When GaAlPAs [Pmm2] (at 1.5 GPa) is calculated with M08-SO, the theoretical smallest direct gap is 3.898 eV.

When CsPb2F5 [I4/mmm] is calculated with LDA, the theoretical smallest direct gap is 3.471 eV.

When Ca2LuSbO6 [C2/m] is calculated with LDA, the theoretical smallest direct gap is 3.695 eV.

We ran revPBE0 on Ca2GeS4 [P21/m] and found that its theoretical smallest direct gap is 4.180 eV.

We ran HSE06 on TlMgSbBr6 [P312] and found that its theoretical smallest direct gap is 3.494 eV and its hole mass (harmonic mean over directions) is 1.819 m_e.

When LaSb2O4Cl [P4/mmm] is calculated with PBEsol, the theoretical smallest direct gap is 1.470 eV.

We ran HSE12 on La2SnBr2 [R-3m] ((0001) in-plane biaxial strain of +2%) and found that its theoretical smallest direct gap is 1.190 eV.

We ran WC on Pb2Mg6Se4Te3S [Fmm2] and found that its theoretical smallest direct gap is 1.440 eV.

We ran DD-r2SCANH on AuAgC4N4 [P2/c] and found that its theoretical smallest direct gap is 5.463 eV.

We ran HSE12 on AgInTe2 [I-42d] (at 4 gigapascals) and found that its theoretical smallest direct gap is 1.455 eV. In the lab, AgInTe2 (I-42d) at ambient pressure shows a smallest direct gap of 1.12 eV (300 K, absorption).

We ran vdW-DF on Li2CaMgF6 [R3] and found that its theoretical smallest direct gap is 7.268 eV.

When rhombohedral BaBiO3 [R-3] is calculated with HSE06 (remark: doubtful: the cell's symmetry or starting geometry may have kept it from a lower structure), the theoretical smallest direct gap is 2.053 eV.

When AgInZnGeTe4 [I-4] is calculated with PBEsol, the theoretical smallest direct gap is 1.194 eV.

We ran HSE06 on Ba2SnI6 [R-3m] and found that its theoretical smallest direct gap is 2.775 eV.

When Li6PO5I [F-43m] ((001)-plane biaxial strain: +3%, cell clamped out of plane) is calculated with GW (G0W0@HSE06), the theoretical smallest direct gap is 7.995 eV.

We ran evGW0@r2SCAN on BaSrTi2Sn4O12 [I4mm] (-2% biaxial strain in the (001) plane) and found that its theoretical smallest direct gap is 3.517 eV.